{"formula": "Na2Cs2Se", "sg": "R-3m, rhombohedral", "xc": "DFT-PBEsol", "energy of formation [eV/atom]": -0.58}